First-principles data

With DFT-PBEsol, we obtain for EuSnF7 in No. 4 a formation energy of -3.02 eV per atom.
Calculations on MgSnP in P4/nmm with r²SCAN+SOC (remark: doubtful: it includes the strain energy of another functional's geometry) yield a formation energy of -0.37 eV per atom.
With DFT-HSE06, we obtain for Cs2PtCl2Br2 in No. 25 a formation energy of -1.47 eV per atom.
With SevenNet-0+D3(BJ) (machine-learned potential), we obtain for GdInO3 in Pnma a formation energy of -2.62 eV per atom.
With r²SCAN+D3(BJ), we obtain for an isolated sheet of Sb3Se4 in No. 12 (1 layer) a formation energy of -0.14 eV per atom.
With PET-MAD-S 1.6 (machine-learned potential), we obtain for InGa4PAs4 in No. 44 a formation energy of -0.43 eV per atom.
Calculations on Nb3Al2 in No. 127 with DFT (LDA) (remark: doubtful: it includes the strain energy of another functional's geometry) yield a formation energy of -0.24 eV per atom.
With BEEF-vdW, we obtain for CaMgIn in P4/nmm a formation energy of -0.31 eV per atom.
Calculations on V18Cu2NiP3 in No. 143 with r²SCAN+rVV10 (remark: doubtful: it includes the strain energy of another functional's geometry) yield a formation energy of -0.36 eV per atom.
Calculations on Nb2CrMo3 in No. 166 with rSCAN (remark: doubtful: it includes the strain energy of another functional's geometry) yield a formation energy of 0.13 eV per atom.
Calculations on Y3Ag2Al7 in No. 166 with MACE-MPA-0 (machine-learned potential) yield a formation energy of -0.45 eV per atom.
With N12, we obtain for Ca2Ir2Al3 in No. 12 (remark: doubtful: it includes the strain energy of another functional's geometry) a formation energy of -0.61 eV per atom.
Calculations on Y5CS5 in No. 12 with DFT-PBEsol yield a formation energy of -1.89 eV per atom.
Calculations on PuTe2 in No. 129 with DFT-r2SCAN (remark: doubtful: it includes the strain energy of another functional's geometry) yield a formation energy of -1.24 eV per atom.
Calculations on Ga3NP2 in Imm2 with mBEEF (remark: doubtful: it includes the strain energy of another functional's geometry) yield a formation energy of -0.37 eV per atom.
With DFT-HSE06, we obtain for NbNi2Si2 in No. 139 (remark: doubtful: it includes the strain energy of another functional's geometry) a formation energy of -0.65 eV per atom.